First-principles data

compound	space group	case	measured	theory	remark	result
ScZrZn2	P4/mmm	(1 1 0) slab, d_slab = 11.5 Å	-	rev-vdW-DF2	doubtful: it includes the strain energy of another functional's geometry	surface energy 1.6 J/m²
Cd3Zn3TeS3Se2	Cm	neutral S vacancy (site 3 of 3), 36-atom cell, from the pure elements	-	HSE	doubtful: it includes the strain energy of another functional's geometry	formation energy 2.7 eV
ZrPdIn2	P4/mmm	(110) surface, 4.5 Å film	-	GGA-PBEsol	-	work function 4.2 eV
K2PbSnAs2	P3m1	neutral potassium vacancy (3-fold site), 24-atom simulation cell	-	DFT-LDA	doubtful	net spin moment of the cell 0.000 μB; largest spin moment on one atom 0.000 μB
K2CdSnS4	C2	(100) surface, 7.1 Å film	-	mBEEF	-	electron affinity 3.6 eV
Mg4Ag5Bi	P4/mmm	-	-	r²SCAN	-	lattice constant a 3.369 Å; lattice constant c 17.02 Å
BaRh2In9	P6/mmm	silver-on-rhodium substitution, substitution level 1/4	-	r²SCAN	-	density of states within about 0.4 eV of the Fermi level 0.352 states/eV per atom
Cu2Pt2NiAl5	Amm2	-	-	r²SCAN	-	formation energy -0.6 eV per atom
Ta6W	C2/m	-	-	GGA-PBEsol	-	volume 17 Å³ per atom
Ta4GaGeC2	P-6m2	vanadium-on-tantalum substitution (site 2 of 2), substitution level 1/16	-	mTASK	-	density of states within about 0.4 eV of the Fermi level 0.356 states/eV per atom
SrPtGa2Si	Fmm2	-	-	GGA-PBEsol	-	density of states within about 0.4 eV of the Fermi level 0.401 states/eV per atom
CaMg5Cu2	Immm	(0 1 0) slab, d_slab = 8.2 Å	-	HSE	doubtful	density of states within about 0.2 eV of the Fermi level 0.478 states/eV per atom
Hf6Fe5Ni	Immm	neutral iron vacancy (site 2 of 3), 24-atom simulation cell	-	GGA-PBEsol	-	density of states within about 0.4 eV of the Fermi level 0.662 states/eV per atom
CoPd2	Immm	-	-	BEEF-vdW	-	density of states within about 0.2 eV of the Fermi level 1.055 states/eV per atom; mean Fermi velocity 2.938 10⁵ m/s; spin polarisation near the Fermi level -75.96 %; shear modulus (Hill average) 65.07 GPa; Young's modulus (Hill average) 171.5 GPa; largest spin moment on one atom 2.078 μB
MgSnN2	-	(100) film, about 9 Å thick ({10-10} on the underlying hexagonal axes), with Pb for the outermost Sn	-	GGA-PBEsol	-	ionization potential 4.8 eV
ZrTi6Sb6	P6/mmm	-	-	GGA-PBEsol	-	elastic constant C33 238.9 GPa; elastic constant C44 70.50 GPa; Poisson's ratio (Hill average) 0.223; longitudinal speed of sound in a polycrystal 5.399 km/s; transverse speed of sound in a polycrystal 3.223 km/s; elastic Debye temperature 395.9 K
VPtSe4	-	phosphorus-on-selenium substitution (site 3 of 4) in a sheet, x_P = 12.5%	-	LDA+U	-	computed gap between filled and empty levels 0.186 eV
MgRuSi4	Fmmm	neutral silicon on the ruthenium site, 24-atom simulation cell	-	WC	-	density of states within about 0.4 eV of the Fermi level 0.357 states/eV per atom
Ni2Ag2In5Bi	P3m1	(11-20) slab, d_slab = 6.8 Å	-	GGA-PBEsol	-	density of states within about 0.2 eV of the Fermi level 0.465 states/eV per atom
MoTlOI4	P1	neutral iodine vacancy (site 2 of 2), relative to the pure elements, supercell of 28 atoms	-	N12	not the ground state; doubtful: it includes the strain energy of another functional's geometry	formation energy 1.1 eV
Hf4ZrTiS2Se10	P1	-	-	rev-vdW-DF2	-	volume 24 Å³ per atom
Ag2SiTe3	Cmc2_1	(0 1 0) slab, d_slab = 11.4 Å	-	HSE12s	-	electron affinity 4.1 eV
Mg3Ga2Si3N8	P-4	neutral Mg-on-Ga antisite (site 2 of 2), 32-atom cell	-	optPBE-vdW	-	computed widest gap near the Fermi level 3.382 eV; computed gap between filled and empty levels 0.000 eV
tetragonal AgInS2	-	titanium-on-indium substitution, substitution level 1/10	undoped AgInS2 (tetragonal chalcopyrite, I-42d): band gap 1.87 eV	HSE	doubtful	computed widest gap near the Fermi level 1.218 eV